DFT results

compound; space group; case; functional; remark; result
CaNb2Ru3; P4/mmm; W incorporated on the Nb sublattice (WNb), site fraction 1/8; r2SCAN+rVV10; -; near-Fermi-level density of states (DOS, window half-width ≈ 0.4 eV) 0.775 states/eV per atom
In2Ni4Sr; I4/mcm; -; MACE-MPA-0 (machine-learned potential); -; E_f -0.20 eV per atom
RuAsSe; P21/c; (100) surface, 11.2 Å film; HISS; -; electron affinity (EA) 4.79 eV
Nb2Ni(100); I4/mcm; 6.2 Å thick film; LDA; doubtful: it includes the strain energy of another functional's geometry; surface energy per unit area 2.88 J m-2
BaScSn(100); P4/nmm; 5.0 Å thick film; HSE; -; calculated electronic band gap 0.00 eV
Mo3N4Zr3; R32; Ti incorporated on the Zr sublattice (TiZr), site fraction 1/12; r²SCAN; -; energy of substitution -0.05 eV
MoPd2; R-3m; (0001) surface, 13.5 Å film; BLYP; -; surface energy per unit area 0.68 J m-2
Ag5Bi2MgSe8; P1; small pair separation; PET-OMat-S (machine-learned potential); -; energy of the pair relative to the two isolated defects -0.091 eV
LaY2AlC; P4/mmm; neutral Al-on-La antisite, 40-atom cell, from the pure elements; HSE; doubtful: it includes the strain energy of another functional's geometry; defect formation enthalpy ΔH_f 1.34 eV
C5TaTi3W; R3m; neutral Ta on the Ti site (TaTi) (site 3 of 3), periodic cell with 40 atoms; r2SCAN+SOC; -; near-Fermi-level density of states (DOS, window half-width ≈ 0.4 eV) 0.260 states/eV per atom
AuCa2Ga(110); Fm-3m; 5.1 Å thick film; GGA-PBEsol; -; surface energy per unit area 0.72 J m-2
Hf2ZrTi3In2; Fmmm; -; GGA-PBEsol; -; "near-Fermi-level density of states (DOS, window half-width ≈ 0.4 eV) 1.099 states/eV per atom; ΔE_mix vs. P4/mmm HfTi2In and P4/mmm HfZr2In 14.81 meV atom⁻¹"
NbS3-I; P-1; V substituting for Nb (site 1 of 2), 1 in 8; rVV10; -; energy of substitution 0.77 eV
HfSe3TeTi; P3m1; I incorporated on the Te sublattice (ITe), site fraction 1/4; r2SCAN+SOC; -; near-Fermi-level density of states (DOS, window half-width ≈ 0.4 eV) 0.430 states/eV per atom
B3TaTi(001); Cmcm; 10.7 Å thick film; r2SCAN+SOC; -; near-Fermi-level density of states (DOS, window half-width ≈ 0.2 eV) 0.287 states/eV per atom
FeGaRhZr(110); F-43m; 4.3 Å thick film; GGA-PBEsol; -; surface energy per unit area 1.89 J m-2
Pt3Al; Pm-3m; Pd substituting for Pt, 1 in 24; HSE; -; near-Fermi-level density of states (DOS, window half-width ≈ 0.4 eV) 0.502 states/eV per atom
As2OS2; P1; -; r2SCAN+D3(BJ); -; mean atomic volume 20.7 Å³ per atom
Au2BaInZn(100); I-4m2; 4.5 Å thick film; vdW-DF-cx; -; electron work function 2.75 eV
MoSe6V2; C2/m; -; LDA; doubtful; near-Fermi-level density of states (DOS, window half-width ≈ 0.2 eV) 0.398 states/eV per atom
Cd3Se2Te2Zn; Pmm2; neutral Te self-interstitial (Te_i), periodic cell with 32 atoms; GGA-PBEsol; -; "calculated largest energy gap near the Fermi level 0.503 eV; calculated ε(lowest unoccupied) − ε(highest occupied) 0.503 eV"
Ga2Y3Zn(10-10); P-3m1; 8.6 Å thick film; PET-MAD-S 1.6 (machine-learned potential); -; surface energy per unit area 1.17 J m-2
Ta2NbO6; P42/mnm; -; HSE; -; near-Fermi-level density of states (DOS, window half-width ≈ 0.4 eV) 0.220 states/eV per atom
Cu3MnO4; Fmmm; -; WC; doubtful: it includes the strain energy of another functional's geometry; E_f -0.87 eV per atom
Ba4ClFN4; C2; -; vdW-DF-C09; doubtful: it includes the strain energy of another functional's geometry; E_f -1.78 eV per atom
Ba2CuZn; P63/mmc; -; HSE; -; calculated electronic band gap 0.00 eV
ordered Ge0.625Si0.375; Pm; -; HSEsol; -; "calculated largest energy gap near the Fermi level 0.763 eV; calculated ε(lowest unoccupied) − ε(highest occupied) 0.763 eV"
TiSn3S7Se; Pm; sheet, 2 layers; rev-vdW-DF2; doubtful; ionization potential 6.22 eV
LaNi2GeN; Cmcm; (100) surface, 5.5 Å film; GGA-PBEsol; -; electron work function 3.95 eV
GeSi7TaW3; P4mm; Nb incorporated on the W sublattice (NbW) (next to 10 Si), 8.33% Nb-doped; BEEF-vdW; -; near-Fermi-level density of states (DOS, window half-width ≈ 0.4 eV) 0.235 states/eV per atom
GaRh2Sc4; R-3m; -; r²SCAN; -; "lattice parameter along the a axis 4.590 Å; unit-cell parameter c 22.00 Å; density 5.651 g/cm3; mean distance to the closest neighbouring atom 2.747 Å; separation of the closest pair of atoms 2.726 Å"
Al4Co2Ir(0001); R-3m; 19.4 Å thick film; HSE; doubtful: it includes the strain energy of another functional's geometry; surface energy per unit area 1.93 J m-2